## Ge, substitutional W atom, at the measured lattice, charge -1, spin 1/2, about D2d symmetry, nucleus: Ge with 4 Ge at 2.44 to 2.46 Å, 4.01 Å from the atom with the most spin, mean of 8 alike
r²SCAN on HSE06 geometries results
remark: the isotropic part lacks core polarization
isotropic ⁷³Ge hyperfine constant: -0.29 MHz
uniaxial part (A∥ − A$_{iso}$)/2 of the Ge-73 hyperfine tensor: -0.28 MHz